AgCuZn2 (P4/mmm); PET-OMAD-S (machine-learned potential); shear modulus (Hill average) 30.61 GPa; Young's modulus (Hill average) 84.30 GPa; elastic constant C11 132.7 GPa; elastic constant C12 101.2 GPa; elastic constant C13 111.3 GPa; elastic constant C33 117.6 GPa
MgScPtRh (F-43m, no. 216); PET-OMAD-S (machine-learned potential); shear modulus (Hill average) 36.11 GPa; Young's modulus (Hill average) 99.59 GPa; elastic constant C11 152.4 GPa; elastic constant C12 129.9 GPa; elastic constant C44 74.71 GPa; Poisson's ratio (Hill average) 0.379
Ba4H4At3I (I4mm, no. 107); PET-MAD-S 1.6 (machine-learned potential); shear modulus (Hill average) 12.11 GPa; Young's modulus (Hill average) 30.01 GPa; elastic constant C11 45.93 GPa; elastic constant C12 10.12 GPa; elastic constant C13 14.20 GPa; elastic constant C33 18.48 GPa
TaPtIn (F-43m, no. 216); PET-OMat-S (machine-learned potential); shear modulus (Hill average) 55.82 GPa; Young's modulus (Hill average) 149.6 GPa; elastic constant C11 219.3 GPa; elastic constant C12 124.7 GPa; elastic constant C44 62.32 GPa; Poisson's ratio (Hill average) 0.340
Cd2MgS2Te (Imm2, no. 44); DFT (PBEsol); shear modulus (Hill average) 15.81 GPa; Young's modulus (Hill average) 43.06 GPa; Poisson's ratio (Hill average) 0.361; longitudinal speed of sound in a polycrystal 4.012 km/s; transverse speed of sound in a polycrystal 1.869 km/s
Nb5VCN5 (P3m1, no. 156); PET-OMat-S (machine-learned potential); shear modulus (Hill average) 194.5 GPa; Young's modulus (Hill average) 480.7 GPa; elastic constant C11 546.6 GPa; elastic constant C12 166.1 GPa; elastic constant C13 151.7 GPa; elastic constant C33 714.4 GPa
SrB2C2 (I4/mcm, no. 140); SG4; shear modulus (Hill average) 97.06 GPa; Young's modulus (Hill average) 234.9 GPa; elastic constant C11 385.7 GPa; elastic constant C12 197.7 GPa; elastic constant C13 26.27 GPa; elastic constant C33 152.9 GPa
TiNbSi4C6 (Pmm2); MACE-MPA-0 (machine-learned potential); shear modulus (Hill average) 81.83 GPa; Young's modulus (Hill average) 214.1 GPa; Poisson's ratio (Hill average) 0.308; longitudinal speed of sound in a polycrystal 8.700 km/s; transverse speed of sound in a polycrystal 4.580 km/s; elastic Debye temperature 674.8 K
SrPbSe2 (R-3m); PET-MAD-S 1.6 (machine-learned potential); shear modulus (Hill average) 28.73 GPa; Young's modulus (Hill average) 71.54 GPa; elastic constant C11 82.06 GPa; elastic constant C12 24.31 GPa; elastic constant C13 33.41 GPa; elastic constant C33 74.29 GPa
Nd3BaN (Pm-3m, no. 221); PET-OMat-S (machine-learned potential); shear modulus (Hill average) 14.78 GPa; Young's modulus (Hill average) 39.52 GPa; elastic constant C11 55.82 GPa; elastic constant C12 32.82 GPa; elastic constant C44 17.48 GPa; Poisson's ratio (Hill average) 0.337
Sn5SSeTe3 (Cm); PET-MAD-S 1.6 (machine-learned potential); shear modulus (Hill average) 16.62 GPa; Young's modulus (Hill average) 41.55 GPa; Poisson's ratio (Hill average) 0.250; longitudinal speed of sound in a polycrystal 2.901 km/s; transverse speed of sound in a polycrystal 1.675 km/s; elastic Debye temperature 177.2 K
MoZr2C3 (P3m1); PET-OMat-S (machine-learned potential); shear modulus (Hill average) 34.12 GPa; Young's modulus (Hill average) 95.45 GPa; elastic constant C11 219.5 GPa; elastic constant C12 143.5 GPa; elastic constant C13 123.8 GPa; elastic constant C33 197.4 GPa